[r2SCAN shifted to the HSE06 gap] Na2LiScF6 (P21/c): refractive index at long wavelengths = 1.42, electronic permittivity = 2.01, refractive index at 589 nm = 1.42, birefringence at long wavelengths = 0.005, birefringence at 589 nm = 0.005, Abbe number = 92